Calculated properties

When SnSi5C6 in #156 is calculated with PBEsol, the me* is 0.41 m_e. We ran PBEsol on Sr3NBi in #221 (remark: doubtful: the gap is so narrow that the bands may be inverted) and found that its me* is 0.15 m_e. When LaYSc2O6 in #123 is calculated with PBE, the me* is 0.62 m_e. When Sr2BN2I in #166 is calculated with BLYP, the me* is 0.38 m_e. When Pb2O3 in #14 is calculated with r²SCAN (remark: doubtful), the me* is 1.56 m_e. We ran PBEsol on a sheet of AgBiCl4 (+1% uniaxial strain along a shortest lattice vector) and found that its me* is 0.54 m_e. We ran MS2 on BAl7N8 in #156 and found that its me* is 0.33 m_e. We ran PBEsol on ordered In0.5Ga0.25Al0.25As in #25 (-2.4% biaxial strain in (100), no Poisson relaxation) and found that its me* is 0.04 m_e.